| formula | symmetry | functional | result |
|---|---|---|---|
| Ti8NbBi2 intermetallic | C2/m, No. 12 | DFT-r2SCAN | number of electrons in occupied 3d states per Ti atom 2.9; occupied Ti 3d band center relative to the Fermi level -1.25 eV; number of electrons in occupied 4d states per Nb atom 4.5; occupied Nb 4d band center relative to the Fermi level -1.57 eV; number of electrons in occupied 6s states per Bi atom 1.6; occupied Bi 6s band center relative to the Fermi level -12.00 eV |
| Cs2AuBr5 | I4mm | r2SCAN+rVV10 | number of electrons in occupied 5p states per Cs atom 6.0; Cs 5p-band center vs. VBM (occupied states) -7.20 eV; number of electrons in occupied 5d states per Au atom 9.2; Au 5d-band center vs. VBM (occupied states) -4.04 eV; number of electrons in occupied 4p states per Br atom 5.5; Br 4p-band center vs. VBM (occupied states) -1.87 eV |
| C12H14N2O2S | P2_1, No. 4 | r2SCAN+rVV10 | number of electrons in occupied 2p states per C atom 2.7; C 2p-band center vs. VBM (occupied states) -4.99 eV; number of electrons in occupied 1s states per H atom 0.7; H 1s-band center vs. VBM (occupied states) -5.69 eV; number of electrons in occupied 2p states per O atom 4.6; O 2p-band center vs. VBM (occupied states) -3.76 eV |
| Ca2NiPdSn4 intermetallic | Amm2, No. 38 | DFT-r2SCAN | number of electrons in occupied 5p states per Sn atom 3.0; occupied Sn 5p band center relative to the Fermi level -3.12 eV |
| indium plutonium oxide (In6PuO12) | R-3, No. 148 | r2SCAN+U | number of electrons in occupied 5s states per In atom 0.5; In 5s-band center vs. VBM (occupied states) -5.20 eV; number of electrons in occupied 5p states per In atom 0.7; In 5p-band center vs. VBM (occupied states) -3.41 eV; number of electrons in occupied 6d states per Pu atom 1.6; Pu 6d-band center vs. VBM (occupied states) -3.84 eV |
| Zr5Pt | P4/mmm | DFT-r2SCAN | number of electrons in occupied 4d states per Zr atom 3.1; occupied Zr 4d band center relative to the Fermi level -1.54 eV; number of electrons in occupied 5d states per Pt atom 8.9; occupied Pt 5d band center relative to the Fermi level -4.15 eV |
| CrCaTeO6 | P-31c, No. 163 | DFT-r2SCAN | number of electrons in occupied 2p states per O atom 5.0; O 2p-band center vs. VBM (occupied states) -3.08 eV |
| HfCu4Ag intermetallic | F-43m, No. 216 | DFT-r2SCAN | number of electrons in occupied 5d states per Hf atom 3.3; occupied Hf 5d band center relative to the Fermi level -2.82 eV; number of electrons in occupied 3d states per Cu atom 9.7; occupied Cu 3d band center relative to the Fermi level -3.28 eV; number of electrons in occupied 4d states per Ag atom 9.7; occupied Ag 4d band center relative to the Fermi level -5.39 eV |
| barium copper fluoride (BaCu2F8) | C2, No. 5 | DFT-r2SCAN | number of electrons in occupied 5p states per Ba atom 6.0; Ba 5p-band center vs. VBM (occupied states) -9.55 eV; number of electrons in occupied 3d states per Cu atom 8.8; Cu 3d-band center vs. VBM (occupied states) -2.49 eV; number of electrons in occupied 2p states per F atom 5.6; F 2p-band center vs. VBM (occupied states) -2.66 eV |
| titanium niobium phosphide (Ti5Nb5P6) | Amm2, No. 38 | DFT-r2SCAN | number of electrons in occupied 3d states per Ti atom 3.1; occupied Ti 3d band center relative to the Fermi level -2.21 eV; number of electrons in occupied 4d states per Nb atom 4.4; occupied Nb 4d band center relative to the Fermi level -2.63 eV; number of electrons in occupied 3p states per P atom 3.6; occupied P 3p band center relative to the Fermi level -4.82 eV |
| NH4NiGa2(PO4)3·2H2O | C2/c, No. 15 | r2SCAN+U | number of electrons in occupied 2p states per O atom 5.0; O 2p-band center vs. VBM (occupied states) -3.09 eV |
| Mn3O4 | I41/a | r2SCAN+U | number of electrons in occupied 3d states per Mn atom 5.0; Mn 3d-band center vs. VBM (occupied states) -3.31 eV; number of electrons in occupied 2p states per O atom 5.1; O 2p-band center vs. VBM (occupied states) -3.80 eV |
| Mg2InN | P63/mmc | DFT-r2SCAN | number of electrons in occupied 5s states per In atom 1.4; occupied In 5s band center relative to the Fermi level -4.99 eV; number of electrons in occupied 5p states per In atom 2.3; occupied In 5p band center relative to the Fermi level -2.89 eV; number of electrons in occupied 2p states per N atom 5.1; occupied N 2p band center relative to the Fermi level -2.87 eV |
| Mg2CoGa8 intermetallic | P4/mmm, No. 123 | DFT-r2SCAN | number of electrons in occupied 3d states per Co atom 8.0; occupied Co 3d band center relative to the Fermi level -1.77 eV; number of electrons in occupied 4s states per Ga atom 1.2; occupied Ga 4s band center relative to the Fermi level -6.19 eV; number of electrons in occupied 4p states per Ga atom 2.2; occupied Ga 4p band center relative to the Fermi level -4.03 eV |
| Ag5In4 intermetallic | P-1, No. 2 | DFT-r2SCAN | number of electrons in occupied 4d states per Ag atom 9.8; occupied Ag 4d band center relative to the Fermi level -5.15 eV; number of electrons in occupied 5s states per In atom 1.3; occupied In 5s band center relative to the Fermi level -5.63 eV; number of electrons in occupied 5p states per In atom 2.3; occupied In 5p band center relative to the Fermi level -3.51 eV |
| Y2ScAl intermetallic | P4/mmm, No. 123 | DFT-r2SCAN | number of electrons in occupied 4d states per Y atom 2.2; occupied Y 4d band center relative to the Fermi level -1.25 eV; number of electrons in occupied 3d states per Sc atom 1.7; occupied Sc 3d band center relative to the Fermi level -0.88 eV; number of electrons in occupied 3p states per Al atom 2.6; occupied Al 3p band center relative to the Fermi level -1.64 eV |